Simulation summary

When cubic perovskite CaTiO3 is calculated with GW (G0W0 from PBEsol), the theoretical band gap Eg is 3.49 eV. In the lab, CaTiO3 (orthorhombic, Pnma) shows a band gap of 3.6 eV.

When CuInAl (F-43m) is calculated with PBEsol, the near-Fermi-level density of states (DOS, window half-width ≈ 0.2 eV) is 0.300 states/eV per atom and the mean Fermi speed is 11.93 10⁵ m/s.

When SbGaAs2 (R3m) is calculated with PBEsol, the mean atomic volume is 27.9 Å³/atom.

When BaGe (Cmcm) (uniaxially strained by -1% along [100]) is calculated with PBE, the d_max from Ge to its first coordination shell is 2.685 Å and the ⟨ε⊥⟩ is 0.315 %.

We ran GFN1-xTB (tight binding) on ordered Ge0.125Si0.875C (R3m) (+0.8% (0001) biaxial strain) and found that its hole effective mass mh* harmonically averaged over directions is 0.992 m_e.

When WCrB8 (C2/m) is calculated with PET-OMat-S (machine-learned potential), the ΔEf is -0.16 eV per atom.

We ran PBEsol on ordered Ge1.5Si1.5N4 (Pm) (uniaxially strained by +0.5% along [001]) and found that its mean atomic volume is 11.6 Å³/atom.

When Pt3Zn3AlSn (Amm2) is calculated with PBE, the d_max from Pt to its first coordination shell is 3.074 Å.

When ordered Zr0.5Ti0.5O2 (Cmmm) ((001)-plane biaxial strain: +3.6%, cell clamped out of plane) is calculated with rigid-ion Morse (force field), the strain energy Es is 47.65 meV per atom and the mean in-plane stress (negative in compression) is 16.58 GPa.

We ran LDA on Al2NP (P3m1) and found that its ΔEf is -0.90 eV per atom.

When Na2Al2SiSb (P4mm) (fixed Na2Al2SiGe cell) is calculated with LDA (remark: doubtful), the near-Fermi-level density of states (DOS, window half-width ≈ 0.2 eV) is 0.314 states/eV per atom.

We ran GW (G0W0 from PBE) on ordered Cd0.5Hg0.5S (P-4m2) ((001)-plane biaxial strain: -2.25%, cell clamped out of plane) and found that its theoretical band gap Eg is 0.79 eV.